Simulation summary

When MoCl₅* dissociation to MoCl₄* + Cl* on NH/Mo(110) with 10.7 NH species/nm² (supercell area of 1.12 nm²) is calculated with rev-vdW-DF2 (remark: this method missed its lab check on clean surfaces' barriers; the barrier may be too high, as the path starts above the reactants' lowest state; the layer rearranges into a higher form than its reference, and a lower one may exist), the energy of the transition state relative to the gas-phase reactant is -1.82 eV.
When the reaction Ru(EtCp)(dmpd)* → Ru(EtCp)* + dmpd* on Ru(0001) (dmpd: 2,4-dimethylpentadienyl) is calculated with optB88-vdW//rev-vdW-DF2 (remark: the same calculation in rev-vdW-DF2 missed its lab check; only an estimate, as no saddle converged), the energy of the transition state relative to the gas-phase reactant is -0.69 eV.
When the reaction C6H6* → cyclo[CCHCHCHCHCH]* + H* on Si-terminated tetragonal MoSi2(112) is calculated with RPBE//rev-vdW-DF2, the energy of the transition state relative to the gas-phase reactant is 1.11 eV.
When the reaction Ir(MeCp)(chd)* → Ir(cyclo[CH2CHCHCHCHCH])(MeCp)* + H* on Ir(111) precovered with 1.2 (MeCp) per nm² (1.61 nm² cell, chd: 1,3-cyclohexadiene) is calculated with rev-vdW-DF2 (remark: this method missed its lab check on clean surfaces' barriers; any barrier to entering the layer is left out), the energy of the transition state relative to the gas-phase reactant is -0.37 eV.
When N₂H₄* dissociation to NH₂NH* + H* on NH/Rh(111) with 4.0 NH species/nm² (supercell area of 1.01 nm²) is calculated with RPBE//rev-vdW-DF2 (remark: any barrier to entering the layer is left out), the energy of the transition state relative to the gas-phase reactant is 0.67 eV.
We ran RPBE//rev-vdW-DF2 on the reaction SiBr3CH3* → SiBr2CH3* + Br* on Si-terminated C54-TiSi2(111) and found that its energy of the transition state relative to the gas-phase reactant is 1.03 eV.
We ran r²SCAN+rVV10//rev-vdW-DF2 on the reaction AlH3(N(CH3)3)* → AlH3* + N(CH3)3* on Al-terminated RuAl(100) precovered with 14.9 Al per nm² (supercell area of 1.07 nm²) (remark: the same calculation in rev-vdW-DF2 missed its lab check on clean surfaces' barriers; the barrier may be far too high, as the path may not begin at the reactant's lowest pose; the layer is metastable; only an estimate, as no saddle converged) and found that its energy of the transition state relative to the gas-phase reactant is -0.56 eV and its energy of the transition state less that on the clean surface, both relative to the gas is 0.88 eV.